Computed values

barium/SiGe(001) Schottky junction by r²SCAN with HSE06 band edges => electron barrier 0.507 eV, hole barrier 0.528 eV
ruthenium/zinc sulfide (110) Schottky junction by r²SCAN with HSE06 band edges (remark: this method failed a lab check: a barrier's change between two contacts on one III–V crystal; this method failed a lab check: a barrier's change between two nitrides or other such compounds on Si or Ge) => electron barrier 1.34 eV, hole barrier 2.02 eV
face-centered cubic silver(100)/tetragonal Ba<sub>3</sub>In<sub>2</sub>O<sub>6</sub>(001) stack by r²SCAN+rVV10 with HSE06 band edges (remark: this method failed a lab check: a barrier's change between two metals on one substrate) => electron barrier -0.0201 eV, hole barrier 2.14 eV
fcc platinum(111)/orthorhombic AlInN<sub>2</sub>(010) [wurtzite (10-10)] stack by r²SCAN+rVV10 with HSE06 band edges (remark: this method failed a lab check: a barrier's change between two metals on one substrate) => electron barrier 1.08 eV, hole barrier 1.43 eV
Pt<sub>2</sub>Ge/InGaP<sub>2</sub>(001) Schottky junction by r²SCAN with HSE06 band edges (remark: this method failed a lab check: a barrier's change between two contacts on one III–V crystal; this method failed a lab check: a barrier's change between two nitrides or other such compounds on Si or Ge) => electron barrier 1.09 eV, hole barrier 0.643 eV
tetragonal zirconium dihydride (101)/β-BeO<sub>2</sub>H<sub>2</sub>(011) stack by r²SCAN+rVV10 with HSE06 band edges (remark: this method failed a lab check: a barrier's change between two metals on one substrate) => electron barrier 2.00 eV, hole barrier 5.60 eV
single-layer germanium monosulfide supported on vanadium nitride (100) by r²SCAN+rVV10 with HSE06 band edges (remark: this method failed a lab check: a barrier's change between two contacts, against spectra) => electron barrier 0.412 eV, hole barrier 1.99 eV
tetragonal Ba<sub>2</sub>Nb<sub>5</sub>O<sub>9</sub>(001)/cubic aluminum antimonide (110) stack by r²SCAN+rVV10 with HSE06 band edges (remark: this method failed a lab check: a barrier's change between two metals on one substrate) => electron barrier 0.584 eV, hole barrier 0.970 eV
fcc copper(100)/palmierite-type strontium orthovanadate (01-15) stack by r²SCAN+rVV10 with HSE06 band edges (remark: this method failed a lab check: a barrier's change between two metals on one substrate) => electron barrier 0.893 eV, hole barrier 4.34 eV
P4/mmm Ba2Nb5O9(001) on Fm-3m SrS(100) by r²SCAN+rVV10 with HSE06 band edges (remark: this method failed a lab check: a barrier's change between two metals on one substrate) => electron barrier 1.65 eV, hole barrier 1.77 eV
rhombohedral Pt<sub>3</sub>Te<sub>4</sub>(0001)/cubic carbon(111) stack, lattice match 2 by r²SCAN+rVV10 with HSE06 band edges (remark: this method failed a lab check: a barrier's change between two metals on one substrate) => electron barrier 3.99 eV, hole barrier 1.32 eV
WC-type molybdenum phosphide (10-10)/cubic potassium chloride (100) stack by r²SCAN+rVV10 with HSE06 band edges (remark: this method failed a lab check: a barrier's change between two metals on one substrate) => electron barrier 4.53 eV, hole barrier 2.07 eV